Computed values

At the DFT (LDA) level, MgC2 (P42/mnm) shows a volume of 12.2 A^3/atom.
According to r²SCAN+rVV10, CoNi (Pnma) has an electronic density of states near the Fermi level (within about 0.2 eV) of 0.672 states/eV per atom, a spin polarization ratio near the Fermi energy of -60.82 % and a largest on-site spin moment of 1.992 μB. In the lab, CoNi (Fm-3m) shows an ordered moment of 1.8 μB (for Co, neutron diffraction).
At the DFT-PBEsol level, Ta3W2Nb3 (Imm2) (under an applied pressure of 12 GPa) shows a volume of 16.2 A^3/atom.
At the DFT-r2SCAN level, TaRuCu3Pt (Cm) (Cm order with 33% unlike pairs) shows a volume of 13.6 A^3/atom.
According to PET-OMat-S (machine-learned potential), RuIr7 (Fm-3m) has an aggregate compressional wave velocity V_P of 5.441 km s⁻¹, a speed of sound (shear waves, polycrystal) of 3.217 km s⁻¹ and a Debye temperature derived from elastic moduli of 436.1 K.
At the PET-OMat-S (machine-learned potential) level, CaLa2RhO6 (R-3) (-0.75% equibiaxial strain in (0001)) shows a volume of 13.9 A^3/atom.
At the DFT-PBEsol level, Ga5Al2As3Sb4 (R3m) (in the Ga5Al2P3Sb4 lattice) shows a calculated band-gap energy of 0.00 eV.
According to DFT-PBEsol, La4BiSbS4 (P4/mmm) has a volume of 29.5 A^3/atom.
At the DFT-r2SCAN level, LaYTi2O6 (P4/mmm) (on the lattice of LaYSc2O6) shows a nearest-neighbor distance averaged over all atoms of 2.166 Å and a mean bond length between the Ti site and its 6 nearest neighbours of 2.013 Å.
At the PBE0 level, Na2NiCrF7 (Imma) shows a calculated band-gap energy of 6.09 eV.
At the PET-OMat-S (machine-learned potential) level, Ir4Pt3 (Imm2) shows a volume of 15.0 A^3/atom.
At the GFN1-xTB (tight binding) level, Cu7Cd (Fm-3m) shows a compression modulus of 68 GPa.
At the MACE-MPA-0 (machine-learned potential) level, Fe3CoPtNi7 (Pmmm) shows a lowest zone-center optical phonon frequency (negative if imaginary) of 92.26 cm⁻¹.
At the DFT-PBEsol level, Sc4Ag2MgAl (R-3m) (uniaxial strain ε = +0.75% along [11-20]) shows an electronic density of states near the Fermi level (within about 0.2 eV) of 1.065 states/eV per atom, an energy relative to the unstrained structure of 0.291 meV per atom and a uniaxial stress (tension positive) of 0.635 GPa.
At the DFT-r2SCAN level, Pt9AuSn2 (P4/mmm) (+2% equibiaxial strain in (001)) shows an ε_⊥ (normal to the (001) plane) of -2.928 %.
At the MACE-MPA-0 (machine-learned potential) level, Ba2TaO4 (I4/mmm) (remark: without LO-TO splitting) shows a highest optical phonon frequency at Γ of 464 cm⁻¹.
According to r²SCAN+D3(BJ), C10H12Sb2O4 (P-1) has a volume of 11.7 A^3/atom.
According to MS1, HfInS2 (R-3m) has a volume of 24.8 A^3/atom.
At the OFR2 level, Hf2Si (I4/mcm) (uniaxial strain ε = +1.5% along [100]) shows an electronic density of states near the Fermi level (within about 0.2 eV) of 0.397 states/eV per atom, an energy relative to the unstrained structure of 2.783 meV per atom and a uniaxial stress (tension positive) of 3.369 GPa.
According to r²SCAN+SOC, ScPS2 (C2/c) has an electronic density of states near the Fermi level (within about 0.2 eV) of 0.396 states/eV per atom.
According to DFT-HSE06, Sc4AuNi2Zn (R-3m) has a heat of formation of -0.53 eV atom⁻¹.
At the PET-OMAD-S (machine-learned potential) level, YSc2In2N5 (R3m) shows a heat of formation of -1.12 eV atom⁻¹.
According to DFT-PBEsol, ilmenite-type LiNbO3 (uniaxial strain ε = +2.25% along [1-100]) has a calculated band-gap energy of 3.87 eV. Experiment gives unstrained LiNbO3 (R3c) an optical gap of 3.8 eV (optical absorption).
At the DFT-PBEsol level, V2Co4PtGeSi4 (I4mm) (under an applied pressure of 10 GPa) shows a net magnetic moment μ of 0.00 μB per atom.
According to mBEEF, Sc5Ga3N8 (Cmm2) (remark: doubtful: it includes the strain energy of another functional's geometry) has a configurational energy (P2/m ordering taken as zero) of -0.581 meV per atom.
According to PBE0, SnSe2 (P21/c) has a calculated minimum vertical band gap of 3.111 eV. In experiments on SnSe2 (CdI2 type, P-3m1), the smallest direct gap is 1.97 eV (single crystal, 77 K, allowed direct transitions, optical absorption edge).
At the DFT-r2SCAN level, Ag2AuAl (P4/mmm) shows a calculated band-gap energy of 0.00 eV.
According to DFT-r2SCAN, PdPbS2Te (C2/m) (remark: doubtful: it includes the strain energy of another functional's geometry) has a heat of formation of -0.34 eV atom⁻¹.
According to PET-MAD-S 1.6 (machine-learned potential), Mo4Pt5Pd (P4/mmm) has a compression modulus of 240 GPa.
At the DD-r²SCANH level, CaTi2O4-type MgAl2O4 shows a calculated band-gap energy of 8.91 eV.
According to DFT (LDA), TlCoCl3 (P63/mmc) (FM configuration) has a net magnetic moment μ of 0.58 μB per atom.
At the DFT-r2SCAN level, ZnSiO3 (Ibam) (-1% uniaxial strain along [001]) (remark: without LO-TO splitting) shows a highest optical phonon frequency at Γ of 1143 cm⁻¹.